{"formula": "cubic MgTiZn2", "sg": "Fm-3m, No. 225", "xc": "r2SCAN meta-GGA", "mean Bader charge (Mg) [e]": 1.57, "mean Bader charge (Ti) [e]": 1.08, "mean Bader charge (Zn) [e]": -1.33}
{"formula": "CuC10N2H8Br4", "sg": "P-1", "xc": "r²SCAN+rVV10", "mean Bader charge (N) [e]": -1.32, "mean Bader charge (H) [e]": 0.10, "mean Bader charge (Cu) [e]": 0.94, "mean Bader charge (C) [e]": 0.21, "mean Bader charge (Br) [e]": -0.30}
{"formula": "monoclinic Au4Pd5", "sg": "C2/m, No. 12", "xc": "r2SCAN meta-GGA", "mean Bader charge (Pd) [e]": 0.07, "mean Bader charge (Au) [e]": -0.09}
{"formula": "monoclinic OSc3Y", "sg": "P21/c, No. 14", "xc": "r2SCAN meta-GGA", "mean Bader charge (Y) [e]": 0.13, "mean Bader charge (Sc) [e]": 0.48, "mean Bader charge (O) [e]": -1.58}
{"formula": "BaAg2SiTe2Se2", "sg": "C2", "xc": "r²SCAN+rVV10", "mean Bader charge (Ag) [e]": 0.22, "mean Bader charge (Ba) [e]": 1.46, "mean Bader charge (Si) [e]": 1.60, "mean Bader charge (Te) [e]": -0.68, "mean Bader charge (Se) [e]": -1.07}
{"formula": "monoclinic Rh7Ta3", "sg": "C2/m, No. 12", "xc": "r2SCAN meta-GGA", "mean Bader charge (Ta) [e]": 1.51, "mean Bader charge (Rh) [e]": -0.65}
{"formula": "orthorhombic Ag7Au5", "sg": "Pmm2, No. 25", "xc": "r2SCAN meta-GGA", "mean Bader charge (Ag) [e]": 0.13, "mean Bader charge (Au) [e]": -0.18}
{"formula": "rhombohedral As2Se4Sn", "sg": "R-3m, No. 166", "xc": "r²SCAN+rVV10", "mean Bader charge (Sn) [e]": 0.93, "mean Bader charge (As) [e]": 0.60, "mean Bader charge (Se) [e]": -0.53}